First-principles data

## MnRuRh₄ (P4/mmm)
r2SCAN results
states at the Fermi level per eV per atom of its element (Mn 3d): 0.54
states at the Fermi level per eV per atom of its element (Ru 4d): 0.99
states at the Fermi level per eV per atom of its element (Rh 4d): 1.06

## Zr₅Pd (Cmmm)
r2SCAN results
states at the Fermi level per eV per atom of its element (Zr 4d): 1.10
states at the Fermi level per eV per atom of its element (Pd 4d): 0.26

## FeNi3Pt4 (I4/mmm)
r2SCAN results
states at the Fermi level per eV per atom of its element (Fe 3d): 0.45
states at the Fermi level per eV per atom of its element (Ni 3d): 1.28
states at the Fermi level per eV per atom of its element (Pt 5d): 0.48

## Ba₇Pt₃ (P6₃mc)
r2SCAN results
states at the Fermi level per eV per atom of its element (Ba 5d): 0.65
states at the Fermi level per eV per atom of its element (Pt 5d): 0.089

## Sc3RuPt2Ge3 (Amm2)
r2SCAN results
states at the Fermi level per eV per atom of its element (Sc 3d): 0.56
states at the Fermi level per eV per atom of its element (Ru 4d): 0.78
states at the Fermi level per eV per atom of its element (Pt 5d): 0.41
states at the Fermi level per eV per atom of its element (Ge 4s): 0.038
states at the Fermi level per eV per atom of its element (Ge 4p): 0.25

## Ti₂CuZn₃ (Pmm2)
r2SCAN results
states at the Fermi level per eV per atom of its element (Ti 3d): 0.88
states at the Fermi level per eV per atom of its element (Cu 3d): 0.11
states at the Fermi level per eV per atom of its element (Zn 3d): 0.013

## Zr6C2NS3 (C2/m)
r2SCAN results
states at the Fermi level per eV per atom of its element (Zr 4d): 0.90
states at the Fermi level per eV per atom of its element (C 2p): 0.041
states at the Fermi level per eV per atom of its element (N 2p): 0.034
states at the Fermi level per eV per atom of its element (S 3p): 0.10

## Ca₂IrAuC (P4/mmm)
r2SCAN results
states at the Fermi level per eV per atom of its element (Ca 3d): 0.23
states at the Fermi level per eV per atom of its element (Ir 5d): 0.30
states at the Fermi level per eV per atom of its element (Au 5d): 0.028
states at the Fermi level per eV per atom of its element (C 2p): 0.22

## Ti₅Bi (Cmmm)
r2SCAN results
states at the Fermi level per eV per atom of its element (Ti 3d): 0.91
states at the Fermi level per eV per atom of its element (Bi 6s): 0.016
states at the Fermi level per eV per atom of its element (Bi 6p): 0.099

## Sc₄Pt₂AgAu (R-3m)
r2SCAN results
states at the Fermi level per eV per atom of its element (Sc 3d): 0.74
states at the Fermi level per eV per atom of its element (Pt 5d): 0.22
states at the Fermi level per eV per atom of its element (Ag 4d): 0.071
states at the Fermi level per eV per atom of its element (Au 5d): 0.13

## Ce₂Pd₂Cd (P4/mbm)
r2SCAN results
states at the Fermi level per eV per atom of its element (Ce 5d): 0.88
states at the Fermi level per eV per atom of its element (Ce 4f): 0.74
states at the Fermi level per eV per atom of its element (Pd 4d): 0.094
states at the Fermi level per eV per atom of its element (Cd 4d): 0.008

## ScNi₇ (Fm-3m)
r2SCAN results
states at the Fermi level per eV per atom of its element (Sc 3d): 0.40
states at the Fermi level per eV per atom of its element (Ni 3d): 1.09

## Cu2HgGeTe2Se2 (Fmm2)
r2SCAN+rVV10 results
states at the Fermi level per eV per atom of its element (Cu 3d): 0.038
states at the Fermi level per eV per atom of its element (Hg 5d): 0.003
states at the Fermi level per eV per atom of its element (Ge 4s): 0.005
states at the Fermi level per eV per atom of its element (Ge 4p): 0.004
states at the Fermi level per eV per atom of its element (Te 5s): 0.00
states at the Fermi level per eV per atom of its element (Te 5p): 0.051

## U₂Mn₃Si₅ (P4/mnc)
r2SCAN results
states at the Fermi level per eV per atom of its element (U 6d): 0.33
states at the Fermi level per eV per atom of its element (U 5f): 1.57
states at the Fermi level per eV per atom of its element (Mn 3d): 0.87
states at the Fermi level per eV per atom of its element (Si 3p): 0.14

## CaMnB₄ (Pbam)
r2SCAN results
states at the Fermi level per eV per atom of its element (Ca 3d): 0.091
states at the Fermi level per eV per atom of its element (Mn 3d): 0.49
states at the Fermi level per eV per atom of its element (B 2p): 0.051

## Ta₄FeRh (P4/mcc)
r2SCAN results
states at the Fermi level per eV per atom of its element (Ta 5d): 0.67
states at the Fermi level per eV per atom of its element (Fe 3d): 0.55
states at the Fermi level per eV per atom of its element (Rh 4d): 0.24

## FrPaZrTe5 (Pmma)
r2SCAN+rVV10 results
states at the Fermi level per eV per atom of its element (Pa 6d): 0.056
states at the Fermi level per eV per atom of its element (Pa 5f): 0.77
states at the Fermi level per eV per atom of its element (Zr 4d): 0.22
states at the Fermi level per eV per atom of its element (Te 5s): 0.004
states at the Fermi level per eV per atom of its element (Te 5p): 0.082

## MAB phase Mn2AlB2 (Cmmm)
r2SCAN results
states at the Fermi level per eV per atom of its element (Mn 3d): 0.66
states at the Fermi level per eV per atom of its element (Al 3p): 0.13
states at the Fermi level per eV per atom of its element (B 2p): 0.099

## Y₅Zn₂Sn (I4/mcm)
r2SCAN results
states at the Fermi level per eV per atom of its element (Y 4d): 0.66
states at the Fermi level per eV per atom of its element (Zn 3d): 0.008
states at the Fermi level per eV per atom of its element (Sn 5s): 0.004
states at the Fermi level per eV per atom of its element (Sn 5p): 0.18

## Y₆SnAs₂S₃ (C2/m)
r2SCAN results
states at the Fermi level per eV per atom of its element (Y 4d): 0.47
states at the Fermi level per eV per atom of its element (Sn 5s): 0.003
states at the Fermi level per eV per atom of its element (Sn 5p): 0.34
states at the Fermi level per eV per atom of its element (As 4s): 0.003
states at the Fermi level per eV per atom of its element (As 4p): 0.074
states at the Fermi level per eV per atom of its element (S 3p): 0.064

## Mg2RhZn6 (P42/mnm)
r2SCAN results
states at the Fermi level per eV per atom of its element (Rh 4d): 0.34
states at the Fermi level per eV per atom of its element (Zn 3d): 0.005

## Hf₂Cu₂Al₃ (Cmcm)
r2SCAN results
states at the Fermi level per eV per atom of its element (Hf 5d): 0.80
states at the Fermi level per eV per atom of its element (Cu 3d): 0.092
states at the Fermi level per eV per atom of its element (Al 3p): 0.26

## cubic Laves phase TaBe₂
r2SCAN results
states at the Fermi level per eV per atom of its element (Ta 5d): 0.80

## ErPdSn (Pnma)
r2SCAN results
states at the Fermi level per eV per atom of its element (Er 5d): 0.52
states at the Fermi level per eV per atom of its element (Pd 4d): 0.20
states at the Fermi level per eV per atom of its element (Sn 5s): 0.021
states at the Fermi level per eV per atom of its element (Sn 5p): 0.39

## Zr₄CuAu (P4/mmm)
r2SCAN results
states at the Fermi level per eV per atom of its element (Zr 4d): 0.60
states at the Fermi level per eV per atom of its element (Cu 3d): 0.12
states at the Fermi level per eV per atom of its element (Au 5d): 0.051

## NiBiAs (P2₁/c)
r2SCAN results
states at the Fermi level per eV per atom of its element (Ni 3d): 0.50
states at the Fermi level per eV per atom of its element (Bi 6s): 0.051
states at the Fermi level per eV per atom of its element (Bi 6p): 0.29
states at the Fermi level per eV per atom of its element (As 4s): 0.044
states at the Fermi level per eV per atom of its element (As 4p): 0.36

## HfZr₂N₃ (Immm)
r2SCAN results
states at the Fermi level per eV per atom of its element (Hf 5d): 0.37
states at the Fermi level per eV per atom of its element (Zr 4d): 0.56
states at the Fermi level per eV per atom of its element (N 2p): 0.11

## Li₈Sm₇Ge₁₀ (Cmmm)
r2SCAN results
states at the Fermi level per eV per atom of its element (Sm 5d): 0.24
states at the Fermi level per eV per atom of its element (Ge 4s): 0.007
states at the Fermi level per eV per atom of its element (Ge 4p): 0.18

## Ni₆As (P4/mmm)
r2SCAN results
states at the Fermi level per eV per atom of its element (Ni 3d): 1.31
states at the Fermi level per eV per atom of its element (As 4s): 0.047
states at the Fermi level per eV per atom of its element (As 4p): 0.27

## Mo3Cr3B4 (Amm2)
r2SCAN results
states at the Fermi level per eV per atom of its element (Mo 4d): 0.52
states at the Fermi level per eV per atom of its element (Cr 3d): 0.98
states at the Fermi level per eV per atom of its element (B 2p): 0.083

## Ti2Nb3Pd (P-1)
r2SCAN results
states at the Fermi level per eV per atom of its element (Ti 3d): 1.04
states at the Fermi level per eV per atom of its element (Nb 4d): 0.74
states at the Fermi level per eV per atom of its element (Pd 4d): 0.27

## YSc₄O (Cmcm)
r2SCAN results
states at the Fermi level per eV per atom of its element (Y 4d): 0.74
states at the Fermi level per eV per atom of its element (Sc 3d): 1.00
states at the Fermi level per eV per atom of its element (O 2p): 0.028